Computed values

tantala (Ta2O5) (space group Cmmm), +3% shear strain between [001] and [100] by PBEsol+D3(BJ)-ATM → energy relative to the unstrained cell 2.404 meV/atom, shear stress 1.879 GPa
B3 beryllium sulphide, +1% uniaxial strain along [001] by r²SCAN → energy relative to the unstrained cell 0.549 meV/atom, uniaxial stress, positive in tension 1.291 GPa